Calculated properties

At the r2SCAN+rVV10 level, mercury indium sulfide thiospinel shows a density of 5.74 g/cm³, an energy above competing phases of -32 meV/atom and a cohesive energy of 3.26 eV/atom. Experimentally, it has a density of 5.815 g/cm³ (spinel, X-ray density). At the r2SCAN level, Ca3Sn2O7 (space group Cmc21, No. 36) shows a density of 4.99 g/cm³, an energy above competing phases of 25 meV/atom and a cohesive energy of 5.33 eV/atom. At the r2SCAN level, OsSbTe (space group P21/c, No. 14) shows a density of 10.82 g/cm³, an energy above competing phases of -2 meV/atom and a cohesive energy of 4.44 eV/atom. In the lab, it shows a density of 10.96 g/cm³ (arsenopyrite type, 298 K, X-ray density). According to r2SCAN, YNi2B2 (space group C2/c, No. 15) has a density of 6.30 g/cm³, an energy above competing phases of -39 meV/atom, a cohesive energy of 5.76 eV/atom and a states at Fermi level of 0.44 per eV per atom. According to r2SCAN, ZnBeGe2N4 (space group Pc) has a density of 5.59 g/cm³, an energy above competing phases of 23 meV/atom and a cohesive energy of 4.55 eV/atom. At the PBEsol level, V4Cr5 (space group I4/mmm, No. 139) shows a density of 7.23 g/cm³, an energy above competing phases of 26 meV/atom and a states at Fermi level of 0.69 per eV per atom. At the r2SCAN level, AlGe (space group P-1, No. 2) shows a density of 3.91 g/cm³, an energy above competing phases of 49 meV/atom, a cohesive energy of 3.69 eV/atom and a states at Fermi level of 0.02 per eV per atom. At the r2SCAN+rVV10 level, Pb15TaTe24 (space group P1) shows a density of 7.80 g/cm³, an energy above competing phases of 128 meV/atom and a cohesive energy of 3.15 eV/atom. At the r2SCAN+rVV10 level, BaY2Te4 (space group Pnma, No. 62) shows a density of 5.52 g/cm³, an energy above competing phases of -42 meV/atom and a cohesive energy of 4.82 eV/atom. At the r2SCAN+rVV10 level, germanium ditelluride (GeTe2) (space group Fdd2, No. 43) shows a density of 4.97 g/cm³, an energy above competing phases of 40 meV/atom and a cohesive energy of 3.03 eV/atom. At the r2SCAN level, LiMgCuAl (space group F-43m, No. 216) shows a density of 3.46 g/cm³, an energy above competing phases of 5 meV/atom, a cohesive energy of 2.90 eV/atom and a states at Fermi level of 0.23 per eV per atom. At the r2SCAN+rVV10 level, CuBi3 (space group R-3m, No. 166) shows a density of 10.61 g/cm³, an energy above competing phases of 179 meV/atom, a cohesive energy of 2.76 eV/atom and a states at Fermi level of 0.48 per eV per atom. According to PBE0, CoSc8Al7F48 (space group R-3) has a density of 2.84 g/cm³ and an energy above competing phases of 3 meV/atom. According to r2SCAN, ErNi4B (space group P6/mmm) has a density of 9.57 g/cm³, an energy above competing phases of -21 meV/atom and a states at Fermi level of 0.37 per eV per atom. At the r2SCAN+rVV10 level, Er4GeSe3 (space group I4/mmm, No. 139) shows a density of 8.81 g/cm³, an energy above competing phases of -7 meV/atom and a states at Fermi level of 0.31 per eV per atom. According to r2SCAN, Sc4As3Te (space group Cmmm, No. 65) has a density of 5.10 g/cm³, an energy above competing phases of 36 meV/atom, a cohesive energy of 4.92 eV/atom and a states at Fermi level of 0.27 per eV per atom. According to r2SCAN, B2 LiMg (space group Pm-3m, No. 221) has a density of 1.28 g/cm³, an energy above competing phases of -3 meV/atom, a cohesive energy of 1.70 eV/atom and a states at Fermi level of 0.39 per eV per atom. At the r2SCAN+rVV10 level, Sr2Pd6Sb (space group C2/m, No. 12) shows a density of 8.71 g/cm³, an energy above competing phases of 39 meV/atom, a cohesive energy of 4.30 eV/atom and a states at Fermi level of 0.50 per eV per atom. According to r2SCAN+rVV10, Sr3Au11 (space group Immm) has a density of 13.19 g/cm³, an energy above competing phases of 15 meV/atom, a cohesive energy of 3.94 eV/atom and a states at Fermi level of 0.24 per eV per atom. According to r2SCAN+rVV10, NiPt2Te2 (space group Ibam, No. 72) has a density of 12.75 g/cm³, an energy above competing phases of 168 meV/atom, a cohesive energy of 4.58 eV/atom and a states at Fermi level of 0.47 per eV per atom. At the r2SCAN level, Cs8Cd7FeIn8F48 (space group Cm, No. 8) shows a density of 4.83 g/cm³, an energy above competing phases of 5 meV/atom and a cohesive energy of 3.88 eV/atom. According to r2SCAN, CoOsAl2 (space group P4/mmm, No. 123) has a density of 9.96 g/cm³, an energy above competing phases of 22 meV/atom, a cohesive energy of 5.47 eV/atom and a states at Fermi level of 0.36 per eV per atom. According to r2SCAN, chalcopyrite CdGeP2 (space group I-42d) has a density of 4.56 g/cm³, an energy above competing phases of -18 meV/atom and a cohesive energy of 3.10 eV/atom. In experiments on it, the density is 4.48 g/cm³ (chalcopyrite). At the r2SCAN+rVV10 level, CsTeF5 (space group Pbcm) shows a density of 4.46 g/cm³, an energy above competing phases of 18 meV/atom and a cohesive energy of 3.71 eV/atom. Experiment gives CsTeF5 (orthorhombic, Pnma) a density of 4.12 g/cm³ (single crystal, measured density).